optB86b-vdW gives a bilayer of boron phosphide on WSSe (Se-W-S from the bottom) in AbA Bc stacking (atomic planes listed from the bottom, A/B/C for anions, layers strained to share one in-plane unit cell) (remark: not checked against measurements; sensitive to the choice of valence shells) a spacing of the atomic planes bounding the van der Waals gap of 3.284 Å.
optB86b-vdW predicts that a pair of identically oriented GaS monolayers stacked as AbbA BccB (4 GPa pressure applied perpendicular to the layers, first letter is the lowest site, anion sites in capitals) (remark: not checked against measurements) has a spacing of the atomic planes bounding the van der Waals gap of 2.700 Å, a potential step (top vacuum minus bottom vacuum) of -36.7 mV, an ω_shear (rigid layers) of 28.8 cm^-1, a rigid-layer breathing mode frequency of 53.0 cm^-1 and a ΔV (electrostatic potential averaged over atomic sites, top layer − bottom layer) of -36.2 mV.
rev-vdW-DF2 gives a bilayer of HfSSe (Se-Hf-S from the bottom) on HfSSe (S-Hf-Se from the bottom) in AbC AbC stacking (site letters run upward through the stack, cations lowercase and anions uppercase) (remark: not checked against measurements; sensitive to the choice of valence shells) a spacing of the atomic planes bounding the van der Waals gap of 3.022 Å.